First-principles data

At the r²SCAN level, Au<sub>2</sub>BaPd<sub>3</sub> (P6/mmm, No. 191) (remark: doubtful) shows an electron-phonon coupling constant λ of 0.217.
According to r²SCAN, Mo<sub>3</sub>TaW<sub>2</sub> (P2/m, No. 10) has an electron-phonon coupling constant λ of 0.241 and an electron mean free path (EMFP) at 300 K of 20.20 nm.
According to PBEsol, CrB-type NbB (Cmcm) has an electron-phonon coupling constant λ of 0.230 and an electron mean free path (EMFP) at 300 K of 16.96 nm.
According to r²SCAN, Mg<sub>2</sub>RuZn (Imm2, No. 44) has an electron-phonon coupling constant λ of 0.375 and an electron mean free path (EMFP) at 300 K of 7.043 nm.
According to r²SCAN, Nb<sub>2</sub>P<sub>4</sub>TaW (Pmm2, No. 25) has an electron-phonon coupling constant λ of 0.326 and an electron mean free path (EMFP) at 300 K of 5.604 nm.
According to r²SCAN, pyrite-type SiP2 (Pa-3) has an electron-phonon coupling constant λ of 0.165 and an electron mean free path (EMFP) at 300 K of 19.38 nm.
At the r²SCAN level, AlLa<sub>3</sub>O (Pm-3m, No. 221) shows an electron-phonon coupling constant λ of 0.295 and an electron mean free path (EMFP) at 300 K of 8.407 nm.
At the r²SCAN level, Be2Zn (Fd-3m) shows an electron-phonon coupling constant λ of 0.247 and an electron mean free path (EMFP) at 300 K of 20.88 nm.
According to r²SCAN, Al<sub>6</sub>Sr<sub>2</sub>Zn (C2/m, No. 12) has an electron-phonon coupling constant λ of 0.425 and an electron mean free path (EMFP) at 300 K of 8.551 nm.
At the PBEsol level, SrZn (Cmcm) shows an electron-phonon coupling constant λ of 0.535 and an electron mean free path (EMFP) at 300 K of 4.944 nm.
At the PBEsol level, Nb2VN3 (Amm2) (remark: doubtful) shows an electron-phonon coupling constant λ of 0.108 and an electron mean free path (EMFP) at 300 K of 15.50 nm.
According to r²SCAN, V<sub>2</sub>WZr (Fm-3m, No. 225) (remark: doubtful) has an electron-phonon coupling constant λ of 1.661 and an electron mean free path (EMFP) at 300 K of 1.272 nm.
According to r²SCAN, Lu3SnC (Pm-3m) has an electron-phonon coupling constant λ of 0.276 and an electron mean free path (EMFP) at 300 K of 7.237 nm.
At the r²SCAN level, CO<sub>3</sub>Zr<sub>4</sub> (P2/m, No. 10) shows an electron-phonon coupling constant λ of 0.462 and an electron mean free path (EMFP) at 300 K of 5.005 nm.
At the r²SCAN level, Be<sub>5</sub>Cu (F-43m, No. 216) shows an electron-phonon coupling constant λ of 0.322 and an electron mean free path (EMFP) at 300 K of 18.52 nm.
At the PBEsol level, Mo<sub>3</sub>Ta (Cmcm, No. 63) shows an electron-phonon coupling constant λ of 0.249 and an electron mean free path (EMFP) at 300 K of 18.62 nm.
At the PBEsol level, AuPd<sub>3</sub> (Pmm2, No. 25) shows an electron-phonon coupling constant λ of 0.390 and an electron mean free path (EMFP) at 300 K of 5.462 nm.
According to PBEsol, half-Heusler MgNiSb has an electron-phonon coupling constant λ of 0.255 and an electron mean free path (EMFP) at 300 K of 13.83 nm.
According to r²SCAN, Ta2WTi3 (Amm2) has an electron-phonon coupling constant λ of 0.992 and an electron mean free path (EMFP) at 300 K of 1.830 nm.
At the r²SCAN level, AuCuPtZn (Pmmm, No. 47) shows an electron-phonon coupling constant λ of 0.164 and an electron mean free path (EMFP) at 300 K of 29.77 nm.
At the r²SCAN level, bcc V (remark: doubtful) shows an electron-phonon coupling constant λ of 1.912 and an electron mean free path (EMFP) at 300 K of 1.333 nm. Experimentally, it has an electron–phonon coupling constant of 0.6 (empirical, from tunnelling or Tc measurements).
At the r²SCAN level, CuPt<sub>3</sub> (Cmmm, No. 65) shows an electron-phonon coupling constant λ of 0.288 and an electron mean free path (EMFP) at 300 K of 10.86 nm.
At the r²SCAN level, InRu<sub>2</sub>Zr (Fm-3m, No. 225) (remark: doubtful: two programs disagree under PBEsol) shows an electron-phonon coupling constant λ of 0.442.
At the r²SCAN level, NbSiZr (Ima2, No. 46) shows an electron-phonon coupling constant λ of 0.382 and an electron mean free path (EMFP) at 300 K of 5.494 nm.